First-principles data

| Crystal | Symmetry | Case | Theory | Remark | Result |
|---|---|---|---|---|---|
| Nb3ZrO6 | R-3, no. 148 | neutral missing Zr atom, Zr-rich regime | r2SCAN meta-GGA | - | change of net moment 0.0 μB |
| CdHgTe2 | Pmn21, no. 31 | Te on the Cd site, at the chemical potential limit most favorable to the defect | r²SCAN+rVV10 with HSE06 band edges | - | formation energy with Fermi level at valence band top (charge +2) 1.04 eV; formation energy with Fermi level at valence band top (charge +1) 1.11 eV; formation energy with Fermi level at valence band top (charge 0) 1.27 eV; formation energy with Fermi level at valence band top (charge -1) 2.36 eV; formation energy with Fermi level at valence band top (charge -2) 2.93 eV |
| ZnZr3O | Cmcm, no. 63 | (130) facet, Zn-terminated, with Zr beneath | r2SCAN meta-GGA | - | outer atoms move out from slab middle (Zn) 0.00 Å |
| BaGd2O4 | Pnma | (001) surface, ending in O over O and Ba, from the bulk band edges | r2SCAN meta-GGA | - | ionization potential 4.9 eV |
| Zn4TeSe3 | P-43m | Se migration by the interstitial mechanism, path: the easiest | HSE06 on a learned potential's paths | - | migration barrier 0.75 eV |
| RuSbS | P21/c | (010) surface, ending in SbS over Ru | r2SCAN meta-GGA | - | calculated gap at face 0.34 eV |
| Sc4Ba3O9 | R-3m, no. 166 | missing O atom, 18h site at (0.16, 0.84, 0.78) | DD-RSH-CAM | further charges may be stable | transition level above valence band (+2/+1) 4.08 eV; transition level below conduction band (+2/+1) 2.03 eV; transition level above valence band (+1/0) 4.68 eV; transition level below conduction band (+1/0) 1.42 eV |
| diamond cubic Si | Fd-3m, no. 227 | P at a substitutional site neighboring Ge at a substitutional site | r2SCAN meta-GGA | - | lowest energy found relative to the nearest pair (charge +1, 3.85 Å apart) -0.02 eV; lowest energy found relative to the nearest pair (charge +1, 4.52 Å apart) -0.01 eV; lowest energy found relative to the nearest pair (charge +1, 5.45 Å apart) -0.01 eV |
| tetragonal TiPbO3 | - | Pb on the Ti site | r²SCAN with HSE06 band edges | further charges may be stable | zero phonon line (electron capture at charge -1) 1.69 eV; relaxation energy (electron capture at charge -1) 0.98 eV; mean phonon energy (electron capture at charge -1) 65 meV; lower bound on the Huang Rhys factor (electron capture at charge -1) 15.1; classical barrier to nonradiative capture (electron capture at charge -1) 0.13 eV; emission peak if radiative (electron capture at charge -1) 0.71 eV |
| AlIn3As4 | P-43m, no. 215 | (210) facet, As-terminated, with InAl beneath, from the bulk band edges | HSE06 hybrid DFT | - | ionization potential 5.1 eV |
| TaCrF6 | I4/mmm, no. 139 | - | r2SCAN meta-GGA | - | volume 17 Å³ per atom |
| CuHfSi | Pnma, no. 62 | (210) facet, Si-terminated, with Hf beneath | r2SCAN meta-GGA | - | surface energy 1.8 J/m² |